{"compound": "monoclinic Ba2GeSe4", "space_group": "P21/m, no. 11", "system": "(100) in-plane biaxial strain of +3%, no out-of-plane cell relaxation", "method": "DFT (r2SCAN)", "hole effective mass (harmonic mean over directions) [m_e]": 0.630, "average in-plane stress (σxx + σyy)/2 (tensile > 0) [GPa]": 1.734}
{"compound": "monoclinic Li2Al2SiS6", "space_group": "Cc, no. 9", "system": "fixed Li2Ga2SiS6 cell", "method": "DFT (r2SCAN)", "remark": "doubtful", "hole effective mass (harmonic mean over directions) [m_e]": 0.993}
{"compound": "triclinic CaMgMo2N6", "space_group": "P1, no. 1", "system": "(010) in-plane biaxial strain of -2%", "method": "DFT (r2SCAN)", "hole effective mass (harmonic mean over directions) [m_e]": 1.258, "elastic strain energy [meV/atom]": 6.019, "average in-plane stress (σxx + σyy)/2 (tensile > 0) [GPa]": -3.227}
{"compound": "monoclinic SbAlBr6", "space_group": "C2/m, no. 12", "method": "rev-vdW-DF2", "remark": "doubtful", "hole effective mass (harmonic mean over directions) [m_e]": 1.622}
{"compound": "rhombohedral Al4ZrTi2O12", "space_group": "R-3, no. 148", "system": "uniaxial strain ε = -3% along [11-20]", "method": "DFT-PBEsol", "remark": "doubtful", "hole effective mass (harmonic mean over directions) [m_e]": 0.969}
{"compound": "Ga2S2ClI", "space_group": "Pmm2", "method": "DFT (LDA)", "remark": "doubtful", "hole effective mass (harmonic mean over directions) [m_e]": 0.461}
{"compound": "trigonal CsKNaAs", "space_group": "P-3m1, no. 164", "method": "DFT-PBEsol", "remark": "doubtful", "hole effective mass (harmonic mean over directions) [m_e]": 0.993}
{"compound": "tetragonal Rb2PbF2I4", "space_group": "I4/mmm, no. 139", "system": "fixed Cs2PbF2I4 cell", "method": "DFT (LDA)", "remark": "doubtful", "hole effective mass (harmonic mean over directions) [m_e]": 0.880}
{"compound": "YAlCl6", "space_group": "C2", "system": "-2% biaxial strain in the (001) plane", "method": "r2SCAN+D3(BJ)", "hole effective mass (harmonic mean over directions) [m_e]": 1.771, "elastic strain energy [meV/atom]": 4.912, "average in-plane stress (σxx + σyy)/2 (tensile > 0) [GPa]": -1.379}
{"compound": "orthorhombic CuC2N3", "space_group": "Cmcm, no. 63", "system": "uniaxial strain ε = +1% along [001]", "method": "HSE06+D3", "remark": "doubtful", "hole effective mass (harmonic mean over directions) [m_e]": 1.010}
{"compound": "monoclinic Al3AsS3", "space_group": "Cm, no. 8", "method": "MS2", "hole effective mass (harmonic mean over directions) [m_e]": 0.694}
{"compound": "PbZnTe2", "space_group": "P3m1", "method": "DFT (LDA)", "hole effective mass (harmonic mean over directions) [m_e]": 0.405}
{"compound": "monoclinic AlGaNb2O8", "space_group": "Cm, no. 8", "system": "uniaxial strain ε = +0.5% along [001]", "method": "DFT-PBEsol", "remark": "doubtful", "hole effective mass (harmonic mean over directions) [m_e]": 2.680}
{"compound": "tetragonal Cd4S2SeTe", "space_group": "P-4m2, no. 115", "method": "HLE17", "remark": "doubtful", "hole effective mass (harmonic mean over directions) [m_e]": 0.739}
{"compound": "monoclinic Al2TaNbO8", "space_group": "Cm, no. 8", "method": "DFT-PBEsol", "hole effective mass (harmonic mean over directions) [m_e]": 2.713}
{"compound": "MgLa2SiO6", "space_group": "R-3", "system": "-2.4% biaxial strain in the (0001) plane", "method": "DFT-PBEsol", "hole effective mass (harmonic mean over directions) [m_e]": 1.708, "elastic strain energy [meV/atom]": 15.59, "average in-plane stress (σxx + σyy)/2 (tensile > 0) [GPa]": -9.531}